formula  symmetry  system  functional  density of states within about 0.2 eV of the Fermi level [states/eV per atom]
ScPdSi  P-6m2, No. 187  (11-20) surface plane, 4.2 Å thick  DFT-PBEsol  0.756